Simulation summary

## ZrRhAl5 in P4/mmm, (100)-plane biaxial strain: -1.6%
DFT-LDA results
average DOS within approximately ±0.2 eV of the Fermi level: 0.321 states/eV per atom
strain energy: 8.050 meV/atom
half-trace of the in-plane stress tensor (compression negative): -4.947 GPa

## Rn in Fm-3m
HSE06+D3 results
density ρ: 4.776 g/cm3
average nearest-neighbour interatomic distance: 4.779 angstrom
unit-cell parameter a: 6.759 angstrom
mean distance between the radon site and the 12 closest atoms: 4.779 angstrom

## WMoS4 in P-6m2
rev-vdW-DF2 results
unit-cell parameter a: 3.169 angstrom
lattice parameter c: 12.36 angstrom
density ρ: 6.304 g/cm3
average nearest-neighbour interatomic distance: 2.413 angstrom

## TiZr3S4Se4 in P3m1, +0.5% uniaxial strain along [1-100]
mBJ results
calculated bandgap: 0.76 eV